Simulation summary

Al2CuIrRu2 [No. 123]
functional: r²SCAN
atomic volume: 13.1 Å³/atom

ordered Al0.625Ga0.375Te0.5Se0.5, two-dimensional crystal, -1.6% equibiaxial in-plane strain
functional: GGA-PBEsol
strain energy: 4.867 meV per atom
average in-plane stress (tensile positive): -1.412 N/m

ZrHf2SiO8 [No. 115], pressurized to 1.5 GPa
functional: GGA-PBE
atomic volume: 10.8 Å³/atom

ordered Sn0.25Ge0.25Si0.5O2 [No. 5], -3% (001) biaxial strain
functional: GGA-PBE
strain energy: 3.663 meV per atom
half-trace of the in-plane stress tensor (compression negative): -1.238 GPa